First-principles data

With DD-r2SCAN + one-dimensional multiphonon theory with HSE06 coupling, we obtain for Oᵢ in gallium nitride (total spin moment of 1 μB in the -1 charge state and 0 μB in the -2 charge state, with a metastable structure in the -2 charge state) (remark: one charge is never the lowest (negative U); depends on where the coupling is taken; such values missed their lab check badly, and real capture can be far faster) a direct NMP electron capture cross section, 300 K, charge state -1 of 5.2e-19 cm².